Computed values

Q: What does MACE-MPA-0 (machine-learned potential) give for HfTa₂Nb₂N₅ (space group I4mm) (-0.8% (001) biaxial strain)?
A: The elastic strain energy is 2.713 meV/atom and the mean in-plane normal stress in the tension-positive convention is -4.991 GPa.

Task: estimate the PBE result for MgHgS2 (space group P-4m2) (-2.4% biaxial strain in the (001) plane).
Answer: elastic strain energy 4.610 meV/atom and mean in-plane normal stress in the tension-positive convention -1.216 GPa

Q: What does PBEsol give for CdTe (uniaxial strain ∥ [111]: +1%, transverse dimensions constant)?
A: The elastic strain energy is 0.550 meV/atom and the uniaxial normal stress (compression negative) is 0.674 GPa.

Task: estimate the SevenNet-l3i5 (machine-learned potential) result for RuMnO₄ (space group Pmmm) (-2% (001) biaxial strain).
Answer: elastic strain energy 14.19 meV/atom and mean in-plane normal stress in the tension-positive convention -11.81 GPa

Task: estimate the PBEsol result for η-Fe₂C (+3% (100) biaxial strain) (remark: doubtful).
Answer: elastic strain energy 15.31 meV/atom

Q: What does PBEsol give for Si₂GeSn (space group Pmm2) (+3% strain applied along the [001] axis)?
A: The elastic strain energy is 5.801 meV/atom and the uniaxial normal stress (compression negative) is 2.610 GPa.

Q: What does PBEsol give for YSc₂InN₄ (space group I4̄m2) (+1.5% (001) biaxial strain)?
A: The elastic strain energy is 6.065 meV/atom and the mean in-plane normal stress in the tension-positive convention is 5.067 GPa.

Q: What does PET-MAD-S 1.6 (machine-learned potential) give for a 2D sheet of Sb₂Se₂Te (in-plane uniaxial ε = +1.5%, ⊥ shortest lattice translation)?
A: The elastic strain energy is 1.150 meV/atom and the 2D uniaxial stress σ (positive in tension) is 0.800 N/m.

Task: estimate the PET-OMAD-S (machine-learned potential) result for Ba₄HfZr₃O₁₂ (space group Im3̄m) (+1% (001) biaxial strain).
Answer: elastic strain energy 3.053 meV/atom and mean in-plane normal stress in the tension-positive convention 3.291 GPa

Q: What does PBE give for Hf₃ZrO₈ (space group Amm2) (uniaxial strain ∥ [001]: +1%, transverse dimensions constant)?
A: The elastic strain energy is 0.742 meV/atom and the uniaxial normal stress (compression negative) is 2.529 GPa.

Task: estimate the MACE-MPA-0 (machine-learned potential) result for TiMn₂ Laves phase (-1.2% (0001) biaxial strain).
Answer: elastic strain energy 3.338 meV/atom and mean in-plane normal stress in the tension-positive convention -3.604 GPa

Q: What does GFN1-xTB (tight binding) give for In₅NAs₄ (space group R3m) (+2.25% shear deformation between [0001] and [11̄00]) (remark: doubtful: the cells may differ in a second way, such as a distortion that only some of them made, so their differences needn't come from the stated change)?
A: The elastic strain energy is -1.079 meV/atom and the shear stress component is 0.184 GPa.

Q: What does PBEsol give for In₃GaN₄ (space group C2/m) (-0.8% (001) biaxial strain)?
A: The elastic strain energy is 1.818 meV/atom and the mean in-plane normal stress in the tension-positive convention is -2.920 GPa.

Q: What does PBE+D3 give for InAs (-2% (001) biaxial strain)?
A: The elastic strain energy is 5.164 meV/atom and the mean in-plane normal stress in the tension-positive convention is -1.463 GPa.

Q: What does r2SCAN give for PbSnSTe (space group Pmm2) (-3% (001) biaxial strain) (remark: doubtful)?
A: The elastic strain energy is 15.20 meV/atom.

Task: estimate the r2SCAN result for Ba₃Ti₂SnO₉ (space group Cmm2) (+1.2% strain applied along the [010] axis).
Answer: elastic strain energy 1.586 meV/atom and uniaxial normal stress (compression negative) 3.223 GPa